DFT results

1. inverse spinel Zn2SnO4 (space group P4122), interstitial B atom: r2SCAN distance from the B atom to its nearest neighbour, O (charge +3) 1.40 Å
2. ferroelectric LiNbO3 (space group R3c), B atom occupying a Nb lattice site: HSE06 distance from the B atom to its nearest neighbour, O (charge +4) 1.37 Å, displacement of the B atom from the lattice site (charge +4) 1.56 Å, distance from the B atom to its nearest neighbour, O (charge +3) 1.38 Å, displacement of the B atom from the lattice site (charge +3) 1.54 Å, distance from the B atom to its nearest neighbour, O (charge -2) 1.39 Å, displacement of the B atom from the lattice site (charge -2) 1.01 Å
3. zircon (ZrSiO4), interstitial B atom: DD-RSH-CAM distance from the B atom to its nearest neighbour, O (charge +3) 1.46 Å, distance from the B atom to its nearest neighbour, O (charge +1) 1.39 Å, distance from the B atom to its nearest neighbour, O (charge -1) 1.30 Å, distance from the B atom to its nearest neighbour, O (charge -3) 1.42 Å